Calculated properties

We ran DFT (LDA) on NbFeIr6 (P-6m2) (remark: not the ground state; doubtful: it includes the strain energy of another functional's geometry) and found that its excess enthalpy over a mechanical mixture of P63/mmc NbIr3 and P63/mmc FeIr3 is 30.68 meV atom⁻¹.